First-principles data

1. half-Heusler HfRuSb: DFT-r2SCAN lattice constant a 6.284 Å